Computed values

1. (110) fluorite-type PtSn2 surface, 4.6 Å film: r2SCAN ⟨dNN⟩ 2.695 Å, height difference between the highest and lowest nuclei in the film 2.435 Å, shortest interatomic distance 2.695 Å
2. HfTiNbPd (P4mm), (110) surface, 9.2 Å film: r2SCAN ⟨dNN⟩ 2.705 Å, height difference between the highest and lowest nuclei in the film 7.045 Å, shortest interatomic distance 2.664 Å
3. (010) SrAuP surface (Cmc2_1), 11.5 Å film: PBEsol ⟨dNN⟩ 2.598 Å, height difference between the highest and lowest nuclei in the film 11.18 Å, shortest interatomic distance 2.342 Å
4. (101) Ti3Ni2 surface (P4/mmm), 8.7 Å film: r2SCAN ⟨dNN⟩ 2.504 Å, height difference between the highest and lowest nuclei in the film 8.034 Å, shortest interatomic distance 2.349 Å
5. (010) In2AlAs2Sb surface (Cm), 8.6 Å film: HSE06 ⟨dNN⟩ 2.548 Å, height difference between the highest and lowest nuclei in the film 7.347 Å, shortest interatomic distance 2.423 Å
6. (111) Hf2Ru6C surface (Fm-3m), 4.6 Å film: r2SCAN ⟨dNN⟩ 2.161 Å, height difference between the highest and lowest nuclei in the film 2.179 Å, shortest interatomic distance 2.016 Å
7. (110) Ti5Zn4Al surface (P4/mmm), 5.9 Å film: PBEsol ⟨dNN⟩ 2.709 Å, height difference between the highest and lowest nuclei in the film 4.077 Å, shortest interatomic distance 2.688 Å
8. (110) La3IrPt surface (C2/m), 8.2 Å film: r2SCAN ⟨dNN⟩ 2.772 Å, height difference between the highest and lowest nuclei in the film 6.885 Å, shortest interatomic distance 2.682 Å
9. (10-10) MnNi3Ga2 surface (P-3m1), 10.5 Å film: PBEsol ⟨dNN⟩ 2.411 Å, height difference between the highest and lowest nuclei in the film 9.296 Å, shortest interatomic distance 2.308 Å
10. GeBiTe3 (P2_1/m), 2D sheet, 1 layer: r2SCAN+rVV10 ⟨dNN⟩ 2.849 Å, height difference Δz between the highest and lowest atoms 7.620 Å, a-axis lattice constant 4.062 Å, length of lattice vector b 7.305 Å
11. barium orthogermanate (Ba2GeO4) (I4/mmm), (001) surface, 19.4 Å film: HSE06 ⟨dNN⟩ 2.142 Å, height difference between the highest and lowest nuclei in the film 16.74 Å, shortest interatomic distance 1.843 Å
12. (100) Sc2CoSi2 surface (P4/mbm), 9.1 Å film: r2SCAN ⟨dNN⟩ 2.437 Å, height difference between the highest and lowest nuclei in the film 8.127 Å, shortest interatomic distance 2.208 Å
13. (010) GaAlSSe2 surface (Cc), 11.5 Å film: HSE06 ⟨dNN⟩ 2.273 Å, height difference between the highest and lowest nuclei in the film 10.05 Å, shortest interatomic distance 2.187 Å
14. (11-20) BaLaTe2 surface (R-3m), 11.6 Å film: r2SCAN ⟨dNN⟩ 3.241 Å, height difference between the highest and lowest nuclei in the film 9.537 Å, shortest interatomic distance 3.082 Å
15. (0001) Au3AgSn3 surface (R-3), 11.5 Å film: r2SCAN ⟨dNN⟩ 2.743 Å, height difference between the highest and lowest nuclei in the film 8.976 Å, shortest interatomic distance 2.714 Å
16. YZrCo2 (P4/mmm), (110) surface, 4.5 Å film: PBEsol ⟨dNN⟩ 2.454 Å, height difference between the highest and lowest nuclei in the film 2.550 Å, shortest interatomic distance 2.375 Å
17. Cr2Pd2C, (10-11) film, about 7 Å thick (on the ordered crystal's own axes), with Ti for the outermost Cr: PBEsol ⟨dNN⟩ 2.208 Å, height difference Δz between the highest and lowest atoms 6.440 Å, minimum distance d_min from a substitution site to any atom in the rest of the slab 2.030 Å
18. (010) BaCaNi surface (P2_1/m), 6.2 Å film: r2SCAN ⟨dNN⟩ 2.665 Å, height difference between the highest and lowest nuclei in the film 4.853 Å, shortest interatomic distance 2.275 Å
19. FePt2, (10-10) film, about 15 Å thick, with Mn for the outermost Fe: PBEsol ⟨dNN⟩ 2.521 Å, height difference Δz between the highest and lowest atoms 13.71 Å, minimum distance d_min from a substitution site to any atom in the rest of the slab 2.509 Å
20. CoNiAl3 (Imm2), (010) surface, 3.6 Å film: PBEsol ⟨dNN⟩ 2.366 Å, height difference between the highest and lowest nuclei in the film 2.196 Å, shortest interatomic distance 2.344 Å
21. (110) MnAuAg surface (I4mm), 7.1 Å film: r2SCAN ⟨dNN⟩ 2.765 Å, height difference between the highest and lowest nuclei in the film 4.809 Å, shortest interatomic distance 2.744 Å
22. (010) TiNb2Mo3 surface (Amm2), 9.1 Å film: r2SCAN ⟨dNN⟩ 2.696 Å, height difference between the highest and lowest nuclei in the film 6.938 Å, shortest interatomic distance 2.625 Å
23. (11-20) Co2AgAl4 surface (R-3m), 7.0 Å film: PBEsol ⟨dNN⟩ 2.429 Å, height difference between the highest and lowest nuclei in the film 5.925 Å, shortest interatomic distance 2.323 Å
24. (0001) MnFe4 surface (R-3m), 12.1 Å film: PBEsol ⟨dNN⟩ 2.343 Å, height difference between the highest and lowest nuclei in the film 10.95 Å, shortest interatomic distance 2.292 Å
25. Ti2Ag (I4/mmm), (100) surface, 5.8 Å film: r2SCAN ⟨dNN⟩ 2.751 Å, height difference between the highest and lowest nuclei in the film 4.269 Å, shortest interatomic distance 2.684 Å
26. LaAl2Ge2, (11-20) film, about 8 Å thick, with Sr for the outermost La: PBEsol ⟨dNN⟩ 2.622 Å, height difference Δz between the highest and lowest atoms 6.691 Å, minimum distance d_min from a substitution site to any atom in the rest of the slab 3.065 Å
27. LaCo2Zn5, (010) thin film, about 7 Å thick (on the ordered crystal's own axes), with Ga for the outermost Zn: PBEsol ⟨dNN⟩ 2.447 Å, height difference Δz between the highest and lowest atoms 6.032 Å, minimum distance d_min from a substitution site to any atom in the rest of the slab 2.410 Å
28. (101) AuGaSe2 surface (P4_2/m), 8.8 Å film: HSE06 ⟨dNN⟩ 2.379 Å, height difference between the highest and lowest nuclei in the film 8.445 Å, shortest interatomic distance 2.249 Å
29. (010) Li5ReN4 surface (Pmmn), 13.4 Å film: PBEsol ⟨dNN⟩ 1.917 Å, height difference between the highest and lowest nuclei in the film 12.90 Å, shortest interatomic distance 1.807 Å
30. (110) CoNi2Cu2Al5 surface (P4mm), 6.1 Å film: r2SCAN ⟨dNN⟩ 2.469 Å, height difference between the highest and lowest nuclei in the film 4.356 Å, shortest interatomic distance 2.370 Å
31. (100) WMo surface (P4/nmm), 11.1 Å film: r2SCAN ⟨dNN⟩ 2.667 Å, height difference between the highest and lowest nuclei in the film 8.809 Å, shortest interatomic distance 2.638 Å
32. (100) K3OBr surface (P4/mbm), 14.5 Å film: HSE06 ⟨dNN⟩ 2.713 Å, height difference between the highest and lowest nuclei in the film 13.62 Å, shortest interatomic distance 2.384 Å